Computed values

LaYAl2O6 [P4/mmm], at 5 GPa | PBE | volume per atom 10.5 Å³/atom
NaIn2 [I4/mmm] | MACE-MPA-0 (machine-learned potential) | volume per atom 26.9 Å³/atom